Simulation summary

At the rVV10 level, C14H24Si2 [C2/m] (remark: doubtful) shows a direction-averaged hole mass m_h (harmonic mean) of 2.775 m0.
At the PBEsol level, W3N [P6322, no. 182] (at 6 GPa) shows a cell volume per atom of 13 Å³ per atom.
At the r2SCAN level, ZnSnPb2Se4 [Pm, no. 6] (on the lattice of Pb2SnZnS4) shows a median photon energy hν for optical transitions of 3.957 eV.
At the PBEsol level, Cs2HfF4Cl2 [C2/m] shows a Hill shear modulus of 5.92 GPa, a modulus of elasticity (Hill average) of 15.69 GPa, a speed of sound (longitudinal, polycrystalline) of 2.271 km/s, an aggregate shear-wave velocity V_S of 1.156 km/s and an elastic-constant Debye temperature T_D of 132.6 K.
According to HSE06, RhIrMoTa [Pmmm, no. 47] (remark: doubtful) has a ⟨v_F⟩ of 6.337 10⁵ m/s.
At the r2SCAN level, TiZr2HfO8 [I4/mmm, no. 139] shows a median photon energy hν for optical transitions of 7.713 eV.
According to HSE06, Sn2Cu2Y [P4/nmm, no. 129] (-2% biaxial strain in the (001) plane) has a calculated energy gap of 0.0 eV.
According to r2SCAN, CdAg4Sc5 [P4/mmm, no. 123] (remark: doubtful: the average over energy may be far from the value at the Fermi level itself, and can even change the other way) has an electronic DOS in a window of about ±0.2 eV centered on the Fermi energy of 0.759 states/eV per atom.